[PBEsol] polar orthorhombic (Pca21) HfO2 with Si on 6.25% of the cation sites, (001) film at -3% biaxial strain, one quasi-random Hf30Si2O64 cell, single domain, axis 1 the long one and 3 along the polarization as counted from fluorite (remark: not checked against measurements): C44 = 91 GPa, C55 = 100 GPa, C66 = 143 GPa
[PBEsol] HfO2:Sr (Pca2₁, 3.12% cation-site substitution, 1.56% of O sites vacant for charge balance), (001) film at -3% biaxial strain, one quasi-random Hf31SrO63 cell, single domain, axis 1 the long one and 3 along the polarization as counted from fluorite (remark: not checked against measurements): C44 = 93 GPa, C55 = 99 GPa, C66 = 141 GPa
[LDA] polar o-HfO2 with 6.25% of the cations replaced by Ti, (111) film at -3% biaxial strain, one quasi-random Hf30Ti2O64 cell, single domain, axis 1 the long one and 3 along the polarization as counted from fluorite (remark: not checked against measurements): C44 = 97 GPa, C55 = 113 GPa, C66 = 156 GPa
[r2SCAN+rVV10] Hf0.5Zr0.5O2:Lu (Pca2₁, 12.5% cation-site substitution, 3.12% of O sites vacant for charge balance), stress-free, one quasi-random Hf14Zr14Lu4O62 cell, single domain, axis 1 the long one and 3 along the polarization as counted from fluorite (remark: not checked against measurements): C44 = 74 GPa, C55 = 65 GPa, C66 = 100 GPa